Simulation summary

Compound & Symmetry & Case & observed & Functional & Remark & Result \\
\hline
YTiO3F & C2/m & at 600 K & - & r²SCAN & - & median v$_g$ (heat carriers, lowest-κ direction) 1.8 km/s; median heat-carrier lifetime in the least thermally conductive direction 4.5 ps \\
SiTe & Cmc2$_1$ & - & - & HSE06 + SOC & - & intrinsic Seebeck coefficient at 600 K -372 μV/K; intrinsic Seebeck coefficient at 900 K -252 μV/K \\
double perovskite Ba$_2$ScNbO$_6$ & - & - & - & r²SCAN & - & 1D u$_{rms}$(Ba) at 0 K 0.036 angstrom; 1D u$_{rms}$(Sc) at 0 K 0.039 angstrom; 1D u$_{rms}$(Nb) at 0 K 0.030 angstrom; 1D u$_{rms}$(O) at 0 K 0.059 angstrom \\
Ho$_2$ZrS$_5$ & Pnma & - & - & r²SCAN & - & ν of the strongest IR band 206 cm⁻¹; IR intensity of the most intense mode 999 km/mol; total intensity of the IR-active modes 4194 km/mol; highest longitudinal-optic (LO) polar mode frequency 367 cm⁻¹ \\
chalcopyrite AgGaTe$_2$ & - & - & - & r2SCAN+rVV10 & - & average vibrational frequency of the silver atoms 81 cm⁻¹; average vibrational frequency of the gallium atoms 161 cm⁻¹; average vibrational frequency of the tellurium atoms 113 cm⁻¹ \\
chopinite Mg3(PO4)2 & P21/c & - & - & r²SCAN & - & phonon free energy at 50 K 93 meV atom⁻¹; phonon free energy at 100 K 92 meV atom⁻¹; phonon free energy at 200 K 87 meV atom⁻¹; phonon free energy at 298 K 75 meV atom⁻¹; phonon free energy at 600 K 10 meV atom⁻¹; phonon free energy at 1000 K -129 meV atom⁻¹ \\
Ta$_4$NiP & P4/mcc & - & - & PBEsol + SOC & - & intraband plasma frequency Ω$_p$ 2.8 eV; Fermi-surface rms of the electron group velocity 0.24 ×10⁶ m/s; logarithmic average phonon frequency ω$_{log}$ 16 meV; root-mean-square phonon energy ħω_2 weighted by electron–phonon coupling 20 meV; EPC constant λ × second moment of the phonon energy ⟨ω²⟩ 230 meV²; phonon energy at which the cumulative electron-phonon coupling λ(ω) reaches half its total 15 meV \\
Nb$_2$FeNiSn$_2$ & I-42d & - & - & r²SCAN & - & highest linear electro-optical (Pockels) coefficient 2.78 pm/V; max. electro-optic FOM (n³r) 331 pm/V; largest n³r divided by the dielectric constant along the field 8.57 pm/V \\
chalcopyrite ZnSnSb$_2$ & - & - & - & r2SCAN + SOC & The undoped crystal's own electrons and holes change the coefficient by 10 μV/K or more up to 10¹⁸ per cm³ at 300 K, up to 10¹⁹ at 600 K and up to 10²⁰ at 900 K, and the second set's often at heavier doping and lower temperature too. Those values, of which some even have their sign reversed, hang on the gap, and on giving electrons and holes the same relaxation time. r2SCAN usually makes a gap too narrow & n$_i$ at 300 K 1.9e+17 per cm³; n$_i$ at 600 K 3e+18 per cm³; n$_i$ at 900 K 1.2e+19 per cm³ \\
SrRh2 & Fd-3m & - & - & r²SCAN & - & 1D u$_{rms}$(Sr) at 298 K 0.089 angstrom; 1D u$_{rms}$(Rh) at 298 K 0.085 angstrom \\
HgTeO$_3$ & P-1 & p-type transport & - & r2SCAN + SOC & - & absolute Seebeck coefficient S(T = 900 K) at doping level N = 1e+18 cm⁻³ 757 μV/K; absolute Seebeck coefficient S(T = 900 K) at doping level N = 1e+19 cm⁻³ 559 μV/K; absolute Seebeck coefficient S(T = 900 K) at doping level N = 1e+20 cm⁻³ 362 μV/K; absolute Seebeck coefficient S(T = 900 K) at doping level N = 1e+21 cm⁻³ 176 μV/K \\
Bi$_2$AsTe & R-3m & - & - & PBEsol + SOC & - & total e–ph coupling constant 0.87; percentage of the electron-phonon coupling constant λ from the three lowest branches 32 %; superconducting T$_c$ 3.9 K; T$_c$ (anisotropic) 4.1 K; McMillan T$_c$ 4.1 K; T$_c$^AD 4.3 K \\
Sr4SnSe5 & I4 & holes & - & HSE06 + SOC & - & absolute Seebeck coefficient S(T = 900 K) at doping level N = 1e+18 cm⁻³ 673 μV/K; absolute Seebeck coefficient S(T = 900 K) at doping level N = 1e+19 cm⁻³ 474 μV/K; absolute Seebeck coefficient S(T = 900 K) at doping level N = 1e+20 cm⁻³ 274 μV/K; absolute Seebeck coefficient S(T = 900 K) at doping level N = 1e+21 cm⁻³ 59 μV/K \\
BaZn(SeO$_4$)$_2$ & R-3 & free carriers (electrons) & - & HSE06 + SOC & - & (S²σ/τ)_max at T = 300 K 2.8 ×10¹⁰ W/(m K² s); (S²σ/τ)_max at T = 600 K 7.8 ×10¹⁰ W/(m K² s); (S²σ/τ)_max at T = 900 K 14 ×10¹⁰ W/(m K² s) \\
Sr$_2$CaAsN & Imma & - & - & HSE06 + SOC & - & n$_i$ at 600 K 4.1e+14 per cm³; n$_i$ at 900 K 3.2e+16 per cm³ \\
CaAu$_2$O$_4$ & I4$_1$/a & calculated at 300 K & - & r²SCAN & - & lattice contribution to the thermal conductivity 11 W/(m K); isotope-pure lattice thermal conductivity (LTC) 11 W/(m K); κ$_L$ at 100 nm grain size 6.2 W/(m K); lattice thermal diffusivity α$_L$ 4.5 mm²/s; isochoric heat capacity per unit volume 2.49 MJ/(m³ K); anharmonic phonon linewidth as a percentage of phonon frequency (weighted by heat capacity) 1.1 \\
Ba$_3$SrSi$_8$O$_8$N$_8$ & P1 & p-type transport & - & r2SCAN + SOC & - & (S²σ/τ)_max at T = 300 K 3.7 ×10¹⁰ W/(m K² s); (S²σ/τ)_max at T = 600 K 8.7 ×10¹⁰ W/(m K² s); (S²σ/τ)_max at T = 900 K 13 ×10¹⁰ W/(m K² s) \\
CsKCa2Sb2 & P4mm & - & - & r2SCAN+rVV10 & - & rms displacement of Sb along c at 298 K 0.136 angstrom; Sb RMS displacement ⊥ c at 298 K 0.126 angstrom \\
LiBaSb & P63/mmc & holes & - & r2SCAN + SOC & The undoped crystal's own electrons and holes change the coefficient by 10 μV/K or more up to 10¹⁸ per cm³ at 900 K, and the second set's often at heavier doping and lower temperature too. Those values hang on the gap, and on giving electrons and holes the same relaxation time. r2SCAN usually makes a gap too narrow. HSE06 gives these bands a gap of 1.04 eV & absolute Seebeck coefficient S(T = 600 K) at doping level N = 1e+18 cm⁻³ 500 μV/K; absolute Seebeck coefficient S(T = 600 K) at doping level N = 1e+19 cm⁻³ 306 μV/K; absolute Seebeck coefficient S(T = 600 K) at doping level N = 1e+20 cm⁻³ 134 μV/K; absolute Seebeck coefficient S(T = 600 K) at doping level N = 1e+21 cm⁻³ 41 μV/K \\
LiErS2 & R-3m & - & - & r²SCAN & - & ε$_∞$ 5.32; phonon contribution to the static permittivity 12.7; RI 2.31; optical birefringence 0.204; sub-bandgap reflectance 0.156; electronic contribution to the polarizability 11.2 Å³ per formula unit \\
Sr$_3$CdPtO$_6$ & R-3c & calculated at 300 K & - & r²SCAN & - & lattice thermal conductivity along the a axis 3.7 W/(m K); κ$_{lat}$ (b axis) 3.7 W/(m K); lattice thermal conductivity κ$_l$ in the c direction 5.7 W/(m K) \\
calcite-type YbBO$_3$ & - & - & - & r2SCAN and HSE06 & - & ε$_s$ 11 \\
B33 TiNi & Cmcm & - & TiNi (B2, Pm-3m): bulk modulus = 140 GPa & r²SCAN & - & rate of change of the top mode's frequency with pressure 3.2 cm-1/GPa; Gruneisen parameter of the highest phonon mode 2.08; lowest mode gamma of vibrations at 50 cm-1 or higher 0.8; bulk modulus B 165 GPa \\
Na$_6$Be$_8$O$_{11}$ & P-1 & p-type transport & - & HSE06 + SOC & - & absolute Seebeck coefficient S(T = 300 K) at doping level N = 1e+18 cm⁻³ 729 μV/K; absolute Seebeck coefficient S(T = 300 K) at doping level N = 1e+19 cm⁻³ 531 μV/K; absolute Seebeck coefficient S(T = 300 K) at doping level N = 1e+20 cm⁻³ 333 μV/K; absolute Seebeck coefficient S(T = 300 K) at doping level N = 1e+21 cm⁻³ 144 μV/K \\